Computed values

compound, theory, remark, Kubo–Greenwood electrical resistivity at room temperature [μΩ·cm]
"amorphous molybdenum-titanium-niobium (72 at.% Mo, 16 at.% Ti and 12 at.% Nb)", r²SCAN, a learned potential made the glass; some cells are partly ordered, 111
"amorphous titanium-aluminum-boron (69 at.% Ti, 25 at.% Al and 6 at.% B)", r²SCAN, a learned potential made the glass; some cells are partly ordered, 214
amorphous titanium-zirconium (53 at.% Ti and 47 at.% Zr), r²SCAN, a learned potential made the glass; some cells are partly ordered, 165
amorphous molybdenum-silicon (67 at.% Mo and 33 at.% Si), r²SCAN, a learned potential made the glass; some cells are partly ordered, 160
amorphous Ti55La27Nb18, r²SCAN, a learned potential made the glass; the alloy has partly unmixed, 152
"non-crystalline nickel-aluminum-boron-nitrogen (55 at.% Ni, 14 at.% Al, 11 at.% B and 20 at.% N)", r²SCAN, a learned potential made the glass, 226
amorphous zirconium-nickel (66.7 at.% Zr and 33.3 at.% Ni), r²SCAN, a learned potential made the glass, 168
a-W2NiP, r²SCAN, a learned potential made the glass, 180
"amorphous magnesium-silver-copper (70 at.% Mg, 15 at.% Ag and 15 at.% Cu)", r²SCAN, a learned potential made the glass, 70.1
amorphous W57Si31Nb12, r²SCAN, a learned potential made the glass, 178
"amorphous molybdenum-titanium-yttrium (72 at.% Mo, 16 at.% Ti and 12 at.% Y)", r²SCAN, a learned potential made the glass; some cells are partly ordered, 129
"amorphous nickel-molybdenum-silicon (56 at.% Ni, 21 at.% Mo and 23 at.% Si)", r²SCAN, a learned potential made the glass, 160
"amorphous zirconium-titanium-aluminum (50 at.% Zr, 31 at.% Ti and 19 at.% Al)", r²SCAN, a learned potential made the glass, 172
"amorphous tungsten-tantalum-boron (58 at.% W, 15 at.% Ta and 27 at.% B)", r²SCAN, a learned potential made the glass, 171
amorphous tungsten-boron (62 at.% W and 38 at.% B), r²SCAN, a learned potential made the glass, 172
non-crystalline Zr5IrN4, r²SCAN, a learned potential made the glass, 403
amorphous Zr50Si31Ti19, r²SCAN, a learned potential made the glass, 207
amorphous tantalum-nickel (73 at.% Ta and 27 at.% Ni), r²SCAN, a learned potential made the glass; some cells are partly ordered, 147